bare monoclinic-phase ZrO2 (-111) substrate, surface Zr atom (bonded to 7 O, and to F of the adsorbate; 1.4 Å below the adsorbate-free surface's top heavy atom) beside reacted hexafluorobutadiene (split into C4F4 (on O and Zr) and 2 × F (on Zr)), coverage 0.75 per nm²; r2SCAN on r2SCAN+rVV10 geometries (remark: other products may be lower); ground-state Bader charge of Zr: 2.65 e; QTAIM charge of Zr in the presence of the core hole, including the hole's charge: 2.70 e